Calculations on K2Mg2SbP (No. 11) (periodic 2/2 multilayer) with DFT-PBEsol yield a hole conductivity effective mass (directional harmonic mean) of 0.601 m_e, a G_VRH of 16.78 GPa, a Hill-averaged Young's modulus of 41.31 GPa, a Poisson's ratio νH in the Hill approximation of 0.231, a longitudinal wave velocity of the polycrystalline aggregate of 4.165 km s⁻¹ and a shear sound speed (polycrystalline) of 2.464 km s⁻¹. Calculations on KPS2 (No. 164) with M11-L yield a hole conductivity effective mass (directional harmonic mean) of 0.832 m_e and a 50th-percentile optical transition energy of 3.452 eV. Calculations on KGeO6I (No. 149) with optB88-vdW (remark: doubtful) yield a hole conductivity effective mass (directional harmonic mean) of 5.657 m_e. With DFT (LDA), we obtain for HPbSeCl (No. 12) a hole conductivity effective mass (directional harmonic mean) of 0.681 m_e and a maximum zone-centre phonon frequency ω_max of the modelled cell of 2311 1/cm. With DFT-PBEsol, we obtain for In2GaAl2As5 (No. 119) a hole conductivity effective mass (directional harmonic mean) of 0.094 m_e, a G_VRH of 33.90 GPa, a Hill-averaged Young's modulus of 86.51 GPa, a c11 of 116.7 GPa and a c12 of 27.55 GPa. With DFT-r2SCAN, we obtain for YGaF6 (No. 225) (remark: doubtful) a hole conductivity effective mass (directional harmonic mean) of 3.837 m_e. Calculations on PNO2Cl6 (C2/m) with optB88-vdW (remark: doubtful) yield a hole conductivity effective mass (directional harmonic mean) of 2.228 m_e. Calculations on Y2ScInN4 (Pmm2) with AK13 (remark: doubtful) yield a hole conductivity effective mass (directional harmonic mean) of 0.481 m_e. With HISS+SOC, we obtain for GaAl4N2P3 (No. 119) (remark: doubtful) a hole conductivity effective mass (directional harmonic mean) of 0.426 m_e. With WC, we obtain for TiSi3C4 (No. 38) (remark: doubtful) a hole conductivity effective mass (directional harmonic mean) of 1.451 m_e. With DFT (LDA), we obtain for TaRuP (No. 216) a hole conductivity effective mass (directional harmonic mean) of 0.628 m_e. With r²SCAN+D3(BJ)-ATM, we obtain for Ba3SiSe4O (R3m) (remark: doubtful) a hole conductivity effective mass (directional harmonic mean) of 1.615 m_e. Calculations on In2Al5P3As4 (No. 160) with DFT-PBEsol yield a hole conductivity effective mass (directional harmonic mean) of 0.286 m_e. Calculations on calcium magnesium silicide (No. 216) with DFT-PBEsol yield a hole conductivity effective mass (directional harmonic mean) of 1.132 m_e, a G_VRH of 31.58 GPa, a Hill-averaged Young's modulus of 77.09 GPa, a c11 of 102.0 GPa and a c12 of 17.99 GPa. With TM, we obtain for BaMg3C4N8 (No. 166) a hole conductivity effective mass (directional harmonic mean) of 0.922 m_e. Calculations on PbGe2Br6 (No. 12) with DFT-PBEsol (remark: doubtful: it relaxed to a cell whose proportions differ from the given one's by over 8%) yield a hole conductivity effective mass (directional harmonic mean) of 2.061 m_e. With mBEEF, we obtain for Pb3ZrTi2O9 (No. 99) a hole conductivity effective mass (directional harmonic mean) of 0.686 m_e. With DFT-r2SCAN, we obtain for Ag3CuS2 (No. 166) a hole conductivity effective mass (directional harmonic mean) of 0.548 m_e, a c11 of 64.73 GPa, a c12 of 64.75 GPa, a c13 of 43.84 GPa and a c33 of 50.05 GPa. With optB88-vdW, we obtain for TiSn2S3Se3 (No. 156) (remark: doubtful: the gap is so narrow that the bands may be inverted) a hole conductivity effective mass (directional harmonic mean) of 0.201 m_e. With WC, we obtain for ordered SrS0.25Se0.75 (No. 65) a hole conductivity effective mass (directional harmonic mean) of 0.435 m_e. Calculations on LiYRhSb (No. 216) with DFT-r2SCAN yield a hole conductivity effective mass (directional harmonic mean) of 0.262 m_e. With PBEsol+D3(BJ), we obtain for RbCdP (No. 187) a hole conductivity effective mass (directional harmonic mean) of 0.196 m_e. With rVV10, we obtain for BiAlSe3 (R3m) a hole conductivity effective mass (directional harmonic mean) of 0.338 m_e, a G_VRH of 9.99 GPa, a Hill-averaged Young's modulus of 27.52 GPa, a c11 of 66.93 GPa and a c12 of 48.51 GPa. Calculations on SrCaO2 (R-3m) with DFT-PBEsol yield a hole conductivity effective mass (directional harmonic mean) of 0.820 m_e, a G_VRH of 66.67 GPa, a Hill-averaged Young's modulus of 164.5 GPa, a c11 of 187.0 GPa and a c12 of 59.18 GPa.